Task: estimate the r2SCAN+rVV10 result for the (11-20) surface plane of CdPb4STe4 (R-3m, #166) (6.6 Å thick).
Answer: EA 4.30 eV

Q: What does evGW0@PBEsol give for K2PbSn2Se4 (C2/m)?
A: The computed max. energy gap near E_F is 1.231 eV and the computed HOMO-LUMO energy gap ΔE_HL is 1.231 eV.

Q: What does HSE06 give for the (11-20) surface of GaAl3AsSb3 (P3m1) (6.4 Å film)?
A: The ionization energy is 5.49 eV.

Task: estimate the SCAN+rVV10 result for Y2ScAg3S6 (P31m).
Answer: V/N 22.1 Å3/atom

Q: What does TASK give for F6OSn4 (P212121, #19)?
A: The computed smallest direct gap is 5.231 eV.

Task: estimate the HISS result for the (11-20) surface plane of RbS2Sc (R-3m, #166) (5.7 Å thick).
Answer: computed bandgap 3.04 eV

Q: What does PBEsol give for the (001) surface of KAuCl4 (P21/c) (6.0 Å film)?
A: The E_surf is 0.08 J m-2.

Task: estimate the rev-vdW-DF2 result for As replacing Pb (As(Pb)) (site 1 of 2) in O4Pb3 (Pbam, #55) (1 in every 12 substituted) (remark: doubtful: it includes the strain energy of another functional's geometry).
Answer: substitution energy E_sub -0.33 eV

Q: What does LDA give for Se6Sn5 (C2/m, #12)?
A: The formation enthalpy is -0.41 eV per atom.

Task: estimate the HSE06+D3(BJ) result for P5Sb (Cm, #8).
Answer: computed max. energy gap near E_F 0.215 eV and computed HOMO-LUMO energy gap ΔE_HL 0.215 eV

Q: What does RS-DDH give for a neutral Ca interstitial in CaZnAsH (R-3m) (56-atom cell) (remark: doubtful: the k-mesh, or the interpolation on it, may be too coarse)?
A: The net magnetic moment of the simulation cell (spin only) is 2 Bohr magnetons and the max. atomic spin moment m_s is 0.097 Bohr magnetons.

Q: What does r2SCAN give for a neutral H interstitial in MgAuIn (P-62m) (27-atom cell)?
A: The average DOS within approximately ±0.4 eV of the Fermi level is 0.297 states/eV per atom.

Task: estimate the r2SCAN+rVV10 result for Al replacing Ge (Al(Ge)) in GeSi3Sn4 (Amm2, #38) (1 in every 4 substituted).
Answer: substitution energy E_sub 0.55 eV

Task: estimate the PBEsol result for the (100) surface of Al2BP3 (Imm2) (3.6 Å film).
Answer: EA 4.00 eV

Q: What does HISS+SOC give for the (11-20) surface of InSnSb (P3m1) (10.7 Å film)?
A: The average DOS within approximately ±0.2 eV of the Fermi level is 0.345 states/eV per atom.

Q: What does PBEsol give for the (100) surface plane of Ca4GeS5 (I4, #79) (17.7 Å thick)?
A: The EA is 2.45 eV.